Calculated properties

Within DFT-r2SCAN, tetragonal LaFeBN (space group P4/nmm, tetragonal) is found to have a shortest B–N distance of 1.45 Å, a shortest Fe–B distance of 2.26 Å and a shortest La–N distance of 2.59 Å.

Within DFT-r2SCAN, orthorhombic V<sub>2</sub>Rh<sub>3</sub>Ir<sub>3</sub> (space group Amm2, orthorhombic) is found to have a shortest V–Ir distance of 2.65 Å and a shortest V–Rh distance of 2.65 Å.

Within DFT-r2SCAN, monoclinic Ti<sub>2</sub>Mo<sub>4</sub>Al<sub>3</sub>C<sub>3</sub> (space group C2/c, monoclinic) is found to have a shortest Mo–C distance of 2.09 Å, a shortest Ti–C distance of 2.11 Å and a shortest Mo–Al distance of 2.79 Å.

orthorhombic CePdIn<sub>4</sub> (space group Cmcm, orthorhombic) was studied in DFT-r2SCAN, where its shortest Pd–In distance equals 2.64 Å, its shortest In–In bond length equals 2.96 Å and its shortest Ce–In distance equals 3.19 Å.

triclinic Sn<sub>3</sub>Bi<sub>8</sub> (space group P-1, triclinic) was studied in r2SCAN+rVV10, where its shortest Sn–Bi distance equals 3.10 Å, its shortest Sn–Sn bond length equals 3.11 Å and its shortest Bi–Bi bond length equals 3.12 Å.

orthorhombic CaLaAgTeSe<sub>2</sub> (space group Cmcm, orthorhombic) was studied in r2SCAN+rVV10, where its shortest Ag–Se distance equals 2.62 Å, its shortest Ag–Te distance equals 2.78 Å, its shortest La–Se distance equals 3.01 Å and its shortest Ca–Se distance equals 3.09 Å.

Within DFT-r2SCAN, cubic ZrTi<sub>3</sub>N (space group Pm-3m, cubic) is found to have a shortest Ti–N distance of 2.12 Å and a shortest Zr–Ti distance of 3.00 Å.

monoclinic Na<sub>2</sub>SnTeO<sub>6</sub> (space group P2<sub>1</sub>/c, monoclinic) was studied in DFT-r2SCAN, where its shortest Te–O distance equals 1.92 Å, its shortest Sn–O distance equals 2.05 Å and its shortest Na–O distance equals 2.30 Å.